Computed values

BaFe2Si2O8 [P31m]
functional: r2SCAN+U
density: 3.57 g/cm³
energy above competing phases: 94 meV/atom

SnInPd4Gd2 [P4/mmm]
functional: DFT-PBE
density: 10.07 g/cm³
energy above competing phases: 25 meV/atom
cohesive energy: 4.26 eV/atom
states at Fermi level: 0.56 per eV per atom